Simulation summary

Experiment gives bulk SnO2 (P42/mnm) a band gap of 3.62 eV (300 K). When the tetragonal rutile SnO2 (101) surface (thickness t = 10.7 Å) is calculated with r²SCAN, the computed band gap is 1.24 eV.

We ran HSE on the ScAsTe (100) surface (P4/nmm, tetragonal) (thickness t = 5.8 Å) and found that its density of states within about 0.2 eV of the Fermi level is 0.473 states/eV per atom.